First-principles data

## Y4Ti2Nb2O15 (Imm2)
r2SCAN meta-GGA results
cell volume per atom: 11.6 Å3/atom